Computed values

At the r²SCAN+U level, CsK₂V₃F₁₂ [P-1] shows a mean Bader charge (Cs) of 0.93 e, a mean Bader charge (K) of 0.93 e, a mean Bader charge (V) of 2.13 e and a mean Bader charge (F) of -0.76 e.
According to r²SCAN, VIr₂Pt [Ama2] has a mean Bader charge (V) of 1.41 e, a mean Bader charge (Ir) of -0.43 e and a mean Bader charge (Pt) of -0.55 e.
According to r²SCAN, La₂Au₉Zn₃ [C222] has a mean Bader charge (La) of 1.71 e, a mean Bader charge (Au) of -0.56 e and a mean Bader charge (Zn) of 0.54 e.
According to r²SCAN, RbBO2 [R-3c] has a mean Bader charge (Rb) of 0.87 e, a mean Bader charge (B) of 2.40 e and a mean Bader charge (O) of -1.64 e.
According to r²SCAN, BaAl2P2 [P21/c] has a mean Bader charge (Ba) of 1.40 e, a mean Bader charge (Al) of 1.46 e and a mean Bader charge (P) of -2.16 e.
At the r²SCAN level, SmPdTl [P-62m] shows a mean Bader charge (Sm) of 1.53 e, a mean Bader charge (Pd) of -1.05 e and a mean Bader charge (Tl) of -0.48 e.
According to r²SCAN, Ni₃Pt [P6₃/mmc] has a mean Bader charge (Ni) of 0.23 e and a mean Bader charge (Pt) of -0.70 e.
At the r²SCAN level, Nb₈Ga [Fmmm] shows a mean Bader charge (Nb) of 0.09 e and a mean Bader charge (Ga) of -0.75 e.
According to r²SCAN+rVV10, C₂H₈NO₆P [P2₁/c] has a mean Bader charge (C) of 0.99 e, a mean Bader charge (H) of 0.48 e, a mean Bader charge (P) of 3.87 e, a mean Bader charge (O) of -1.42 e and a mean Bader charge (N) of -1.16 e.
According to r²SCAN, Sr₂ZnAl₃ [Pmm2] has a mean Bader charge (Sr) of 1.33 e, a mean Bader charge (Zn) of -1.07 e and a mean Bader charge (Al) of -0.53 e.
According to r²SCAN, Ta2CrB6 [P6/mmm] has a mean Bader charge (Ta) of 1.55 e, a mean Bader charge (Cr) of 1.10 e and a mean Bader charge (B) of -0.70 e.
At the r²SCAN level, B2 ScIr [Pm-3m] shows a mean Bader charge (Sc) of 1.64 e and a mean Bader charge (Ir) of -1.64 e.
According to r²SCAN, HfPdAuIn [F-43m] has a mean Bader charge (Hf) of 1.77 e, a mean Bader charge (Pd) of -0.98 e, a mean Bader charge (Au) of -1.24 e and a mean Bader charge (In) of 0.44 e.
At the r²SCAN level, SrCaMg₂F₈ [I-4] shows a mean Bader charge (Sr) of 1.72 e, a mean Bader charge (Ca) of 1.71 e, a mean Bader charge (Mg) of 1.79 e and a mean Bader charge (F) of -0.88 e.
According to r²SCAN+rVV10, BaSc₂Sb₂ [I4/mmm] has a mean Bader charge (Ba) of 1.33 e, a mean Bader charge (Sc) of 1.32 e and a mean Bader charge (Sb) of -1.98 e.
At the r²SCAN level, ZnBeGe2N4 [I-4] shows a mean Bader charge (Zn) of 1.10 e, a mean Bader charge (Be) of 1.73 e, a mean Bader charge (Ge) of 2.05 e and a mean Bader charge (N) of -1.74 e.
At the r²SCAN+rVV10 level, Ba₂SnSb₂ [Cmc2₁] shows a mean Bader charge (Ba) of 1.28 e, a mean Bader charge (Sn) of -0.07 e and a mean Bader charge (Sb) of -1.25 e.
At the r²SCAN level, WCo₇ [P-6m2] shows a mean Bader charge (W) of 0.65 e and a mean Bader charge (Co) of -0.09 e.
According to r²SCAN, La8Pt5Au [I-4] has a mean Bader charge (La) of 1.39 e, a mean Bader charge (Pt) of -1.90 e and a mean Bader charge (Au) of -1.60 e.
According to r²SCAN, Mg₄N₂S [Cmcm] has a mean Bader charge (Mg) of 1.68 e, a mean Bader charge (N) of -2.45 e and a mean Bader charge (S) of -1.81 e.
At the r²SCAN+rVV10 level, SbPS₄ [P2₁/m] shows a mean Bader charge (Sb) of 1.32 e, a mean Bader charge (P) of 1.61 e and a mean Bader charge (S) of -0.73 e.
According to r²SCAN, YScSe₂ [R-3m] has a mean Bader charge (Y) of 1.69 e, a mean Bader charge (Sc) of 1.57 e and a mean Bader charge (Se) of -1.63 e.
At the r²SCAN level, Sc8RhIn3 [P63mc] shows a mean Bader charge (Sc) of 1.33 e, a mean Bader charge (Rh) of -3.44 e and a mean Bader charge (In) of -2.40 e.
At the r²SCAN level, NaHg₆F₁₂ [R-3] shows a mean Bader charge (Na) of 0.90 e, a mean Bader charge (Hg) of 1.26 e and a mean Bader charge (F) of -0.70 e.
According to r²SCAN+U+rVV10, Na2MnAuBr6 [P1] has a mean Bader charge (Na) of 0.88 e, a mean Bader charge (Mn) of 1.41 e, a mean Bader charge (Au) of 0.27 e and a mean Bader charge (Br) of -0.57 e.
At the r²SCAN+rVV10 level, C12H16N6O20Zn [P-1] shows a mean Bader charge (Zn) of 1.45 e, a mean Bader charge (C) of 0.34 e, a mean Bader charge (O) of -0.79 e, a mean Bader charge (N) of 0.33 e and a mean Bader charge (H) of 0.52 e.
According to r²SCAN, La₆ScAg₅ [Cmmm] has a mean Bader charge (La) of 1.13 e, a mean Bader charge (Sc) of 0.54 e and a mean Bader charge (Ag) of -1.46 e.
At the r²SCAN level, ScAu₅Zn₆ [Immm] shows a mean Bader charge (Sc) of 1.57 e, a mean Bader charge (Au) of -0.81 e and a mean Bader charge (Zn) of 0.41 e.
According to r²SCAN, BaLaAgO₃ [P2₁/m] has a mean Bader charge (Ag) of 0.42 e, a mean Bader charge (Ba) of 1.52 e, a mean Bader charge (La) of 2.09 e and a mean Bader charge (O) of -1.34 e.
At the r²SCAN level, Cr3MnPt12 [P4/mmm] shows a mean Bader charge (Cr) of 1.19 e, a mean Bader charge (Mn) of 1.12 e and a mean Bader charge (Pt) of -0.39 e.
According to r²SCAN, Sn(SeO₃)₂ [P2₁/c] has a mean Bader charge (Sn) of 2.67 e, a mean Bader charge (Se) of 2.16 e and a mean Bader charge (O) of -1.17 e.
According to r²SCAN+U, CrTaO₄ [C2/m] has a mean Bader charge (Cr) of 1.92 e, a mean Bader charge (Ta) of 2.99 e and a mean Bader charge (O) of -1.23 e.